DFT results

| Formula | Space group | System | Method | Remark | Result |
|---|---|---|---|---|---|
| Tl₂Pt | Fm3̄m | - | phonons alone in r²SCAN, at 300 K | - | mean free path of electrons at 300 K 12.3 nm |
| GaCaSi | P6̄m2 | wavelength: 480, thickness: 10 | r²SCAN, for the best-conducting or the mean polarisation | above a zero of ε1 at 0.94 eV that is too damped to count | energy of the lowest plasmon for the best-conducting or the mean polarisation 13.70 eV |
| LuZnGa3 | I-4m2 | - | r²SCAN | - | magnetic moment 0.0 μB per atom |
| LuPb₂SbO₆ | C2/m | - | r²SCAN | - | volume 14 Å³ per atom |